Calculated properties

## La4Pd2Ag5 (100) (P2/m), 7.4 Å thin film
HISS results
density of states within about 0.2 eV of the Fermi level: 0.515 states/eV per atom

## KLiS (100) (P4/nmm), 17.1 Å thin film
PBEsol results
electron affinity: 1.55 eV

## Cd3La4Ge (P4/mmm)
r2SCAN results
lattice constant a: 3.953 Å
lattice constant c: 15.01 Å
density: 6.837 g/cm³
mean distance to the nearest neighbour: 3.293 Å
mean distance from Cd to its 8 nearest neighbours: 3.428 Å

## TiRhP (P31m), Se substituting for P (next to 6 Rh and 3 Ti), 1 in 9
PBEsol results
density of states within about 0.4 eV of the Fermi level: 0.647 states/eV per atom

## Hf2ZrSnS8 (Pm)
vdW-DF-C09 results
hole mass (harmonic mean over directions): 0.819 m_e

## LaPd3S4 (Pm-3n), neutral B interstitial, 32-atom cell, from the pure elements
HSE06 results
remark: doubtful: it includes the strain energy of another functional's geometry
formation energy: 2.40 eV

## Hg3Zn3Se2Te4 (Cm), neutral Hg monovacancy (site 2 of 3), simulation box of 36 atoms
HSE06 results
remark: doubtful: the run may have ended in a false, metastable or unconverged electronic or spin state
computed widest gap near the Fermi level: 0.666 eV
computed gap between filled and empty levels: 0.000 eV

## LaMn2SiN (100) (Cmcm), 3.8 Å thin film
r2SCAN results
remark: not the ground state
density of states within about 0.2 eV of the Fermi level: 0.666 states/eV per atom
largest spin moment on one atom: 2.904 μB

## TaPt2S2Se4 (Cm), free-standing 2D crystal, number of layers: 1
r2SCAN+D3(BJ) results
mean distance to the nearest neighbour: 2.451 Å
height between the outermost atoms: 3.309 Å
lattice constant a: 3.565 Å
lattice constant b: 18.16 Å

## La2Ir3RhSi4 (C222), In dopant on a Si site (next to 4 Ir and 1 Si), 1 in every 12 substituted
r2SCAN results
substitution energy: 1.76 eV

## AgAl (001) (P21/m), 13.3 Å thin film
r2SCAN+D3(BJ)-ATM+SOC results
remark: doubtful
density of states within about 0.2 eV of the Fermi level: 0.246 states/eV per atom

## HfZr4MoN6 (P3m1), C dopant on a N site (site 4 of 6), 1 in every 24 substituted
HSE06 results
density of states within about 0.4 eV of the Fermi level: 0.314 states/eV per atom